Simulation summary

| Compound | Case | Method | Remark | Net spin on the atom (in its Voronoi cell) [electrons] |
|---|---|---|---|---|
| beta-Si3N4 | P_{Si}–P_{Si} center, charge +1, spin 1/2, about C1 symmetry, nucleus: Si with 4 N at 1.73 to 1.76 Å, 2.94 Å from the atom with the most spin | r2SCAN on HSE06 geometries | this charge is never the stable one | 0.004 |